r2SCAN+rVV10 run on orthorhombic tellurium(IV) fluoride (P212121) finished: formation energy per atom = -2.3 eV/atom; vs observed: formation enthalpy -1032.2 kJ/mol (298 K)
AFQMC on cohesion (against r2SCAN+rVV10) run on chalcopyrite copper gallium ditelluride (I-42d) finished: change in cohesive energy on going from DFT to auxiliary-field QMC = -0.15 eV/atom
DFT-r2SCAN run on rhombohedral O12TeTl6 (R-3) finished: formation energy per atom = -0.9 eV/atom
r2SCAN+DMFT on the frontier bands at 600 K, paramagnetic run on orthorhombic O4VZn2 (Imma) finished: Eg (paramagnetic, frontier-band DMFT) = 2 eV, persistent local magnetic moment (frontier-band DMFT) = 1 μB
r2SCAN+rVV10 run on monoclinic GaH5Na2 (C2/c) finished: volumetric mass density = 2.04 g/cm^3, energy relative to competing phases = 108 meV/atom, cohesion energy = 2.22 eV/atom
DFT-r2SCAN run on AlSiTe (R-3m) finished: ion-clamped dielectric constant (r²SCAN) = 7.80
r2SCAN+U run on SrLaFeO4 (I4mm), (103) surface finished: E_surf = 1.2 J m-2
DFT-r2SCAN run on Ta3V2B6 (Cmmm) finished: volumetric mass density = 10.84 g/cm^3, energy relative to competing phases = 13 meV/atom, cohesion energy = 7.22 eV/atom, density of states at the Fermi energy = 0.29 per eV per atom
r2SCAN+rVV10 run on monoclinic diphosphorus trisulfide (C2/m) finished: calculated E_gap = 0.2 eV
AFQMC on cohesion (against r2SCAN+rVV10) run on defect chalcopyrite magnesium gallium selenide finished: change in cohesive energy on going from DFT to auxiliary-field QMC = -0.08 eV/atom
DFT-r2SCAN run on tetragonal AgAlCd2Se4 (I-42m), (101) surface finished: ionisation energy = 5.8 eV
DFT-r2SCAN run on orthorhombic Co2RhS4 (Imma), (011) surface finished: E_surf = 1.2 J m-2
DFT-HSE06 run on triclinic tetravanadium heptoxide (P-1) finished: largest site-resolved magnetic moment = 1.47 μB, magnetic polarization J = 0.00 T, FM stabilisation energy against the most favourable competing order = -1 meV per magnetic atom
DFT-r2SCAN run on rhombohedral NP3Sr6 (R-3) finished: net spin moment = 0.0 Bohr magnetons per atom
DFT-r2SCAN run on CuHg2AlS4 (I-42m), (110) surface finished: E_surf = 0.4 J m-2
DFT-r2SCAN run on spiroffite-type Co2O8Te3, (001) surface finished: E_surf = 0.4 J m-2
r2SCAN+rVV10 run on trigonal Mo2Se3Te (P3m1) finished: net spin moment = 0.0 Bohr magnetons per atom
DFT-r2SCAN run on blue gold (AuIn2), (110) surface finished: E_vac − EF = 4.3 eV
PBEsol+DMFT at 600 K with a fixed double counting, paramagnetic run on rhombohedral Cu2Mn3S8Ti (R-3m) finished: charge gap of the paramagnetic DMFT solution = 0.0 eV, maximum DMFT instantaneous local moment √⟨m_z²⟩ = 3.68 μB, DMFT local moment m_loc on long timescales = 3.49 μB
DFT-r2SCAN run on monoclinic GePt2Sr2 (C2/c) finished: formation energy per atom = -0.9 eV/atom
r2SCAN+DMFT at 600 K run on orthorhombic Ca2NbO4 (Pbam) finished: proportion of states on the magnetic ions at the poorer edge of the DMFT band gap, defined as 0 if the gap is absent or set by a broad band = 82 %
DFT-r2SCAN run on ThMnCo4 (P-6m2) finished: volumetric mass density = 9.83 g/cm^3, energy relative to competing phases = 47 meV/atom, cohesion energy = 4.77 eV/atom, density of states at the Fermi energy = 0.78 per eV per atom
an optimally tuned hybrid (PBE-based, with a spin-orbit correction) run on monoclinic AsRuTe (P21/c) finished: calculated Eg^dir − Eg (optimally tuned hybrid) = 0.28 eV
r2SCAN+rVV10 run on tetragonal CaInP (P4/nmm) finished: bulk modulus = 47 GPa
DFT-r2SCAN run on hexagonal B6C3Th2Y (P6/mmm) finished: net spin moment = 0.0 Bohr magnetons per atom
DFT-r2SCAN run on tetragonal NaNb6Se8 (I-42m), (111) surface (remark: perhaps lowered by a distortion) finished: E_surf = 0.4 J m-2
DFT-r2SCAN run on tetragonal BaNaNb2O6 (P4/mmm) finished: bulk modulus = 191 GPa
r2SCAN+rVV10 run on tetragonal Te2Zr3 (I4/mmm) finished: shear modulus = 38 GPa, elastic modulus = 92 GPa
r2SCAN+rVV10 run on rhombohedral B6Ba2CaO12 (R-3), (10-11) surface finished: E_surf = 0.7 J m-2
DFT-HSE06 run on MgZrN2 (I41/amd) finished: calculated minimum direct energy gap = 1.60 eV
r2SCAN+rVV10 run on monoclinic CsSbSnTe3 (P21/m) finished: net spin moment = 0.0 Bohr magnetons per atom
DFT-r2SCAN run on ZrCoSi (Pnma), (201) surface finished: E_surf = 2.2 J m-2